First-principles data

Pu₂ClF₆ in Immm was studied in r2SCAN+U, where its magnetisation μ0M equals 0.76 T and its P(EF) equals 100 %.

Within DFT (r2SCAN), CrZrSe₃ in R-3 is found to have a magnetisation μ0M of 0.41 T and a P(EF) of 100 %.